{"compound": "In-Ga-O in the amorphous phase (In:Ga at. ratio 1:2)", "system": "O atom (bonded to 2 In and 1 Ga; 3.88 Å from the defect) at interstitial H (charge +1; as a hydroxyl; nearest metals Ga at 2.4 Å, In at 2.8 Å, Ga at 2.8 Å, In at 3.0 Å and Ga at 3.1 Å)", "method": "HSE06 on r²SCAN geometries", "remark": "such values missed their lab check; a learned potential made the glass", "¹⁷O QCC (C_Q) [MHz]": 5.87}
{"compound": "rhombohedral AlLaO3", "system": "magnesium–hydrogen defect pair (Mg_Al–H_i), charge 0, atom: Mg with 1 H at 1.88 Å and 6 O at 1.91 to 2.10 Å, part of the defect", "method": "r²SCAN ΔSCF", "remark": "such values missed their lab check, which had only other elements; the frozen core may make Mg's shifts 10 to 20% too large", "ΔE_B(Mg 2p) relative to Mg_Al (q = -1) [eV]": 0.44, "Mg 2p BE shift due to initial-state effects, relative to the Mg-on-Al defect at q = -1 [eV]": 0.46, "final-state contribution to the Mg 2p core-level shift relative to Mg on the Al site in charge state -1 [eV]": -0.02}
{"compound": "amorphous In-Ga oxide (In:Ga = 1:1)", "system": "O atom (bonded to 2 In and 1 Ga at 1.86 to 2.18 Å), defect-free, quenched sample 7", "method": "LAK on r²SCAN geometries", "remark": "such values missed their lab check; a learned potential made the glass", "¹⁷O QCC (C_Q) [MHz]": 4.61}
{"compound": "monoclinic O2Zr", "space_group": "P21/c, monoclinic", "system": "lanthanum–titanium defect pair (La_Zr–Ti_Zr), charge 0, spin 1/2, about C1 symmetry, nucleus: O with 1 Ti at 1.89 Å, 1 Zr at 2.14 Å, 1 O at 2.16 Å and 1 La at 2.50 Å, 2.16 Å from the atom with the most spin", "method": "PBEsol on HSE06 geometries", "remark": "a lower, rearranged state exists", "a_iso(¹⁷O) [MHz]": -36.8, "anisotropic ¹⁷O hyperfine coupling constant b (A∥ = a + 2b) [MHz]": -49.6, "C_Q(¹⁷O) [MHz]": -4.53, "local spin population from Voronoi analysis [electrons]": 0.320}
{"compound": "amorphous multicomponent oxide with In, Ga and Zn cations in a mole ratio of 1:3:6", "system": "O atom (bonded to 2 Ga and 2 Zn; 3.00 Å from the defect) at interstitial H (charge -1; as H on metal; nearest metals Zn at 1.7 Å, Zn at 1.9 Å, Zn at 2.0 Å, Zn at 3.1 Å and Zn at 3.4 Å)", "method": "HSE06 on r²SCAN geometries", "remark": "such values missed their lab check; a learned potential made the glass; usually not the lowest form at this charge; includes a lasting rearrangement of the glass", "¹⁷O QCC (C_Q) [MHz]": -2.29}
{"compound": "TeZn", "system": "gallium substituting for zinc, defect charge +1, concentration 1e20 cm⁻³, carrier-phonon scattering not included", "method": "PBEsol (partly with r²SCAN force constants) + T-matrix and Boltzmann transport", "remark": "the same calculation in r2SCAN missed its lab check on dopants that give free carriers", "average phonon-defect scattering rate at 0.5 THz due to the mass difference only [ns⁻¹]": 0.00012, "average phonon-defect scattering rate at 1 THz due to the mass difference only [ns⁻¹]": 0.0040, "average phonon-defect scattering rate at 1.5 THz due to the mass difference only [ns⁻¹]": 0.074, "average phonon-defect scattering rate at 2 THz due to the mass difference only [ns⁻¹]": 0.086}
{"compound": "W(NtBu)2(NMe2)2 adsorbed on Si(100)-(2×1), with one F on each dimer atom", "system": "coverage 0.42 per nm², intact", "method": "r²SCAN+rVV10", "remark": "at best metastable, as a reacted form is lower in r2SCAN+rVV10", "slab deformation energy [eV]": 2.09, "adsorbate deformation energy [eV]": 1.05, "adsorbate-slab interaction energy, excluding deformation energies [eV]": -4.14, "non-local van der Waals contribution to the adsorption energy [eV]": -0.82}
{"compound": "amorphous SiO2 with 2.1 OSiMe3 and 2.1 OH per nm²", "system": "recoil ejection of OH from the surface, kick along the outward normal to the group OH as a whole, which has 1 O-Si bond to the surface and whose O lies 4.09 Å below the highest atom, 1.45 nm² cell at 0 K, one trajectory after a recoil of 8.33 eV", "method": "r²SCAN molecular dynamics", "remark": "may be off, as the trajectory didn't conserve energy well; a learned potential made the glass", "magnetisation integrated within the OH group's atomic spheres at t = 5.64 fs [μB]": 0.00, "magnetisation integrated within the OH group's atomic spheres at t = 11.57 fs [μB]": 0.00, "magnetisation integrated within the OH group's atomic spheres at t = 19 fs [μB]": 0.00, "magnetisation integrated within the OH group's atomic spheres at t = 27.68 fs [μB]": 0.00, "magnetisation integrated within the OH group's atomic spheres at t = 42.63 fs [μB]": 0.47, "magnetisation integrated within the OH group's atomic spheres at t = 68.13 fs [μB]": 0.48}
{"compound": "Al5O12Y3 garnet", "system": "barium substituting for yttrium", "method": "HSE", "remark": "a lower state may be missing; a further charge may be stable; not checked against measurements", "highest stable charge state [e]": 1, "lowest stable defect charge state [e]": -1}
{"compound": "alpha-Al2O3", "space_group": "R-3c", "system": "Ga on Al's site next to N on O's site, charge -1, C1 symmetry", "method": "HSE06 at r²SCAN's lattice", "average N–Al bond length over 2 bonds to the defect N [Å]": 1.850}
{"compound": "InGaZnO4 in the amorphous state", "system": "reaction Zn-O + H2 → Zn-H + H-O of one molecule with one Zn-O bond, minimum encountered when sampling such bonds", "method": "PBE0-D3(BJ) on r²SCAN+rVV10 geometries", "remark": "the same calculation in r2SCAN+rVV10 missed its lab check on reaction energies; a learned potential made the glass; the search is unsure in glasses with a metal; reducing the cations instead may be far more favourable; includes a lasting rearrangement of the glass", "product-state energy with the free molecule plus empty glass as the zero of energy (negative = more stable) [eV]": -0.36}
{"compound": "Ir(111) with one fcc-bound O atom per four top-layer Ir atoms (2×2 periodicity)", "system": "C atom (bonded to 3 C, and to O of the surface) of intact adsorbed (1,3-cyclohexadiene)(methylcyclopentadienyl)iridium, θ = 0.98 nm⁻²", "method": "RPBE ΔSCF on r²SCAN+rVV10 geometries", "remark": "its lab check passed, but had no case like this; partly dissociated, with a bond stretched by over 18%; a bond of the surface opens", "E_B(C 1s) (E_F = 0, calibrated to one experimental line) [eV]": 285.40}
{"compound": "Si–O scission in Si(OH)3-OH by H3PO4(aq)", "system": "microsolvated by 6 extra waters, 1 mol/L etchant, associative route", "method": "r²SCAN-D4/SMD//B3LYP-D4", "remark": "this method missed its lab check; the change with temperature is unreliable", "base-10 logarithm of the per-bond Eyring rate in s⁻¹ at 80 °C and an etchant concentration of 1 mol L⁻¹": 2.4, "base-10 logarithm of the per-bond Eyring rate in s⁻¹ at 160 °C and an etchant concentration of 1 mol L⁻¹": 2.3}
{"compound": "Ge(001)-(2×1):H surface (termination intact outside the sites involved)", "system": "band of the rock of GeH3 bonded to Ge (4 modes per cell) at the reacting site after the step Ge2H6(g) → GeH3* + GeH3* (at the two atoms of one dimer (bare Ge and bare Ge)), A_cell = 2.6 nm²", "method": "r²SCAN+rVV10", "remark": "the product may have lower forms", "lowest harmonic normal-mode frequency within the band [cm^-1]": 443, "maximum harmonic wavenumber among the band's modes [cm^-1]": 456}
{"compound": "otherwise clean AlAs(110)", "system": "reaction C2H5* + H* → C2H6(g) (recombinative desorption) at two bonded surface atoms (Al-C2H5 and As-H), 1.36 nm² cell", "method": "HSE06-D3(BJ)//r²SCAN+rVV10", "remark": "not checked against measurements", "energy change of reaction, final state = separated products [eV]": 0.09, "ΔE_rxn (adsorbed products, before desorption) [eV]": -0.30, "desorption energy of the gaseous product [eV]": 0.39}
{"compound": "pristine Ru(0001)", "system": "C atom (bonded to 3 H and C, and to Ru of the surface) of intact adsorbed Hf(MeCp)2Me(OMe), θ = 0.63 nm⁻²", "method": "RPBE ΔSCF on r²SCAN+rVV10 geometries", "remark": "not checked against measurements; partly dissociated, with a bond stretched by over 18%; at best metastable, as a reacted form is lower", "core-level C 1s binding-energy shift (relative to C bonded to 3 H and C in gaseous Hf(MeCp)2Me(OMe), 1.50 Å from its heavy neighbour, after adding the adsorbate-free surface's work function) [eV]": -1.22}
{"compound": "diamond (C)", "system": "substitutional cadmium impurity, N↑ − N↓ equivalent to 2 μB at q = 0 and 1 μB at q = -1", "method": "r²SCAN", "generalized coordinate change ΔQ, charge states 0/-1 [amu^½ Å]": 0.55, "maximum ionic displacement between the 0 and -1 charge states [Å]": 0.04}
{"compound": "amorphous multicomponent oxide with In, Ga and Zn cations in a mole ratio of 1:2:1", "system": "Zn atom (bonded to 4 O at 1.89 to 2.09 Å), non-defective cell, melt-quench realization 7", "method": "LAK on r²SCAN geometries", "remark": "such values missed their lab check; a learned potential made the glass", "⁶⁷Zn C_Q [MHz]": -27.5}
{"compound": "pristine Mo(110)", "system": "C atom (bonded to O and Co, and to 3 Mo of the surface; one of 4 alike) of intact adsorbed dicobalt hexacarbonyl tert-butylacetylene, θ = 0.65 nm⁻²", "method": "r²SCAN ΔSCF on r²SCAN+rVV10 geometries", "remark": "not checked against measurements; partly dissociated, with a bond stretched by over 18%", "core-level C 1s binding-energy shift (relative to C bonded to O and Co in gaseous CCTBA, a mean over 6 such atoms, after adding the adsorbate-free surface's work function) [eV]": -3.98, "initial-state part of the C 1s shift (relative to C bonded to O and Co in gaseous CCTBA, a mean over 6 such atoms, after adding the adsorbate-free surface's work function) [eV]": -0.60, "final-state (screening) part of the C 1s shift (relative to C bonded to O and Co in gaseous CCTBA, a mean over 6 such atoms, after adding the adsorbate-free surface's work function) [eV]": -3.38}
{"compound": "Zn2SnO4 (P4122) with H replacing 6.25% of the O atoms, i.e. 3.1×10²¹ H atoms per cm³", "system": "ordered neutral dopant array, site next to 3 zinc and 1 tin atoms, undoped r2SCAN cell, site symmetry 1, no spin-orbit coupling", "method": "TASK on r²SCAN geometries", "remark": "not checked against measurements; its carriers are neither clearly free nor bound", "theoretical energy gap change due to doping, between the band edges of host character [eV]": 0.399}
{"compound": "NZr", "space_group": "Fm-3m, cubic", "system": "under (111)[-1-12] shear, all other stress components relaxed", "method": "GGA-PBEsol", "remark": "the same calculation in r2SCAN missed its lab check; in r2SCAN an instability sets in before the peak", "ideal shear strength (first maximum of the true stress) [GPa]": 27.8}
{"compound": "interstitial O at the interfaces of SiO2 on both polar surfaces of Al0.25Ga0.75N", "system": "5.1 Å into the Al0.25Ga0.75N from interface 2, the N face, (000-1), of Al0.25Ga0.75N against SiO2, bonded to 2 Al + 2 Ga at charge +2, bonded to 3 Al at charge -2", "method": "HSE", "remark": "one site in one model; includes a wider rearrangement of the stack; the defect moves or rebonds away from this site; this method missed its lab check; includes rebonding", "vertical transition level relative to the valence band maximum of Al0.25Ga0.75N, q = +1 → 0 [eV]": 2.82, "relaxation energy after the vertical transition from charge +1 to 0 [eV]": 1.22, "offset ΔQ of the potential energy minima in the configuration coordinate diagram, +1/0 [amu^½ Å]": 18.8}
{"compound": "β-Ga2O3", "system": "selenium substituting for oxygen, at the O site with 4 Ga neighbors (average distance 2.01 Å), spin moment 1 μB in the +5 charge state and 0 μB in the +4 charge state", "method": "DD-r²SCAN", "remark": "it has rearranged away from the named sites; one charge is never the lowest (negative U); an unsure charge correction; from an extrapolated curve; such barriers missed their lab check, and real ones can be far lower", "classical electron-capture energy barrier from the crossing of the configuration-coordinate curves, initial charge +5 [eV]": 1.13}
{"compound": "NNb2", "space_group": "P-31m, trigonal", "system": "vacancy-mediated iridium diffusion, substitutional on the Nb site, paired with V_Nb", "method": "optB86b-vdW on r²SCAN geometries", "remark": "not checked against measurements; activation energies built on it missed their lab check", "in-plane migration barrier, (001) plane [eV]": 2.90, "upper-bound activation energy for migration in three dimensions [eV]": 3.02, "E_saddle,max (solute hops) − E_min (solute–vacancy pair) [eV]": 2.16}